- SrCuMg30O32 in P4/mmm: r2SCAN+U other spins edge below the valence band top 0.35 eV, other spins edge above the conduction band bottom 2.71 eV
- NiNpO<sub>6</sub>Ra<sub>2</sub> in Fm-3m, no. 225: r2SCAN+U other spins edge below the valence band top 0.36 eV, other spins edge above the conduction band bottom 0.48 eV
- CeNa<sub>3</sub>Se<sub>6</sub>U<sub>2</sub> in C2/m, no. 12: r2SCAN+rVV10 other spins edge below the valence band top 2.19 eV, other spins edge above the conduction band bottom 0.44 eV
- BaMnO<sub>6</sub>U in P312, no. 149: r2SCAN+U other spins edge below the valence band top 0.07 eV, other spins edge above the conduction band bottom 0.12 eV
- Rb2NaMn3F12 in P-1: r2SCAN+U other spins edge below the valence band top 2.36 eV, other spins edge above the conduction band bottom 1.89 eV
- MnP5O15 in P21/m: r2SCAN+U+rVV10 other spins edge below the valence band top 0.00 eV, other spins edge above the conduction band bottom 0.41 eV
- CmBr<sub>3</sub>·6H<sub>2</sub>O in P2/c, no. 13: r2SCAN+rVV10 other spins edge below the valence band top 0.15 eV, other spins edge above the conduction band bottom 0.50 eV
- HgO<sub>14</sub>P<sub>4</sub>V<sub>2</sub> in P-1, no. 2: r2SCAN+U other spins edge below the valence band top 1.97 eV, other spins edge above the conduction band bottom 0.10 eV
- K3Gd(BH4)6 in P21/c: r2SCAN other spins edge below the valence band top 0.10 eV, other spins edge above the conduction band bottom 1.05 eV
- SrCoSeO6 in C2: r2SCAN+U other spins edge below the valence band top 0.14 eV, other spins edge above the conduction band bottom 0.32 eV
- K2Ni(SeO4)2·6H2O in P21/c: r2SCAN+U other spins edge below the valence band top 0.31 eV, other spins edge above the conduction band bottom 0.01 eV